Computed values

Within BEEF-vdW, Hg substituting for Al in fluorite-type PtAl2 (space group Fm-3m) (1 in 16) is found to have a substitution energy of 1.98 eV.

Within r2SCAN-L, a Te-for-P substitution in V$_5$P$_3$ (space group P6$_3$/mcm, no. 193) (on 1 of 12 sublattice sites) (remark: doubtful: it includes the strain energy of another functional's geometry) is found to have a substitution energy of 3.62 eV.

A Zr-for-Ti substitution (3-fold site) in Ti$_8$SiC$_3$ (space group R$\bar{3}$m, no. 166) (on 1 of 16 sublattice sites) was studied in DFT (PBEsol), where its substitution energy equals -0.39 eV.

S substituting for I in a sheet of CaTlTeI (1 in 9) was studied in DFT-LDA (remark: doubtful: it includes the strain energy of another functional's geometry), where its substitution energy equals 1.97 eV.